Simulation summary

compound; space group; system; functional; remark; result; experimental value
A15 V3Ge; Pm-3n; -; GGA-PBEsol; -; "density ρ 7.190 g/cc; average nearest-neighbour interatomic distance 2.422 angstrom; lattice parameter a 4.705 angstrom; average nearest-neighbor distance at the 12-coordinate Ge site 2.630 angstrom"; a = 4.769 Å (beta-W type (A15), X-ray diffraction)
Al2InP2As; No. 119; -; PBE+D3; doubtful; me* 0.33 m_0; -
Zn2STe; No. 160; ε_biax = +2.25% in the (0001) plane; Stillinger-Weber (force field); -; "total energy per atom referenced to zero strain 13.95 meV/atom; half-trace of the in-plane stress tensor (compression negative) 3.831 GPa"; -
InCuPd2; No. 187; -; r2SCAN+D3(BJ); -; "electronic density of states near the Fermi level (within about 0.2 eV) 0.369 states/eV per atom; average band velocity magnitude at EF 7.045 10⁵ m/s"; -